We ran DFT-r2SCAN on HfTa4Nb5 in P4/mmm and found that its modulus of elasticity in shear is 45.3 GPa, its Young's modulus is 125 GPa, its Poisson ratio (ν) is 0.38, its density ρ is 12.3 g/cc, its K is 173 GPa and its universal anisotropy index A^U is 0.14.
When Sr2PtSn2 in C2/m, no. 12 is calculated with DFT-r2SCAN, the modulus of elasticity in shear is 26.3 GPa, the Young's modulus is 67.3 GPa, the Poisson ratio (ν) is 0.28, the density ρ is 7.03 g/cc, the K is 49.8 GPa and the universal anisotropy index A^U is 0.40.
We ran DFT-r2SCAN on BaYF5 in P4/mmm, no. 123 and found that its modulus of elasticity in shear is 50.3 GPa, its Young's modulus is 128 GPa, its Poisson ratio (ν) is 0.28, its density ρ is 5.40 g/cc, its K is 93.6 GPa and its universal anisotropy index A^U is 0.13.
When silver antimony selenide in C2/c, no. 15 is calculated with DFT-r2SCAN, the modulus of elasticity in shear is 15.2 GPa, the Young's modulus is 40.1 GPa, the Poisson ratio (ν) is 0.32, the density ρ is 6.49 g/cc, the K is 35.6 GPa and the universal anisotropy index A^U is 1.0. Measurements on AgSbSe2 (halite, Fm-3m) find a density of 6.6 g/cm³.
When ScTi5 in P-62m, no. 189 is calculated with DFT-r2SCAN, the modulus of elasticity in shear is 48.6 GPa, the Young's modulus is 123 GPa, the Poisson ratio (ν) is 0.26, the density ρ is 4.30 g/cc, the K is 87.0 GPa and the universal anisotropy index A^U is 0.04.
We ran DFT-r2SCAN on europium oxysulfate in C2/c, no. 15 and found that its modulus of elasticity in shear is 47.4 GPa, its Young's modulus is 125 GPa, its Poisson ratio (ν) is 0.32, its density ρ is 6.41 g/cc, its K is 118 GPa and its universal anisotropy index A^U is 0.42.
When Pt2PdGe in C2/m, no. 12 is calculated with DFT-r2SCAN, the modulus of elasticity in shear is 49.4 GPa, the Young's modulus is 136 GPa, the Poisson ratio (ν) is 0.38, the density ρ is 15.5 g/cc, the K is 183 GPa and the universal anisotropy index A^U is 0.84.
We ran DFT-r2SCAN on Sc5Sb3 in Pnma, no. 62 and found that its modulus of elasticity in shear is 44.4 GPa, its Young's modulus is 112 GPa, its Poisson ratio (ν) is 0.26, its density ρ is 5.26 g/cc, its K is 77.7 GPa and its universal anisotropy index A^U is 0.02.
We ran DFT-r2SCAN on Ti2P in I4/mmm and found that its modulus of elasticity in shear is 85.1 GPa, its Young's modulus is 217 GPa, its Poisson ratio (ν) is 0.27, its density ρ is 4.78 g/cc, its K is 158 GPa and its universal anisotropy index A^U is 0.46. When Ti2P (phase not stated) is measured, the density is 4.67 g/cm³ (X-ray).
When La2CuPN in P21/m, no. 11 is calculated with DFT-r2SCAN, the modulus of elasticity in shear is 50.0 GPa, the Young's modulus is 128 GPa, the Poisson ratio (ν) is 0.28, the density ρ is 6.40 g/cc, the K is 96.9 GPa and the universal anisotropy index A^U is 0.13.
We ran DFT-r2SCAN on LaZrTa3O11 in C2 and found that its modulus of elasticity in shear is 64.6 GPa, its Young's modulus is 172 GPa, its Poisson ratio (ν) is 0.33, its density ρ is 7.36 g/cc, its K is 171 GPa and its universal anisotropy index A^U is 1.2.
When Sr3Pd2Pt7 in R-3m, no. 166 is calculated with DFT-r2SCAN, the modulus of elasticity in shear is 60.0 GPa, the Young's modulus is 158 GPa, the Poisson ratio (ν) is 0.32, the density ρ is 13.3 g/cc, the K is 143 GPa and the universal anisotropy index A^U is 0.16.